First-principles data

* interstitial O at the coincidence interface of RhAl(110) with O-terminated α-quartz SiO2(0001), 1 solute per 1.25 nm², 10:6 surface unit cell match, twist angle 0°, SiO₂ strain 0.9% and -1.1%: RPBE (remark: not checked against measurements; an idealized interface, with no sites tried inside the SiO2; the partner has distorted) energy of the solute at its most stable segregation site minus that at an interstitial site in bulk RhAl -2.45 eV
* fluorine interstitial impurity at the Σ3 (112)[1-10] symmetric tilt grain boundary of CsCl-type RhAl, one impurity atom per 0.87 nm²: DFT (PBEsol) (remark: not checked against measurements) energy of the solute at its most stable segregation site minus that at an interstitial site in bulk RhAl -1.62 eV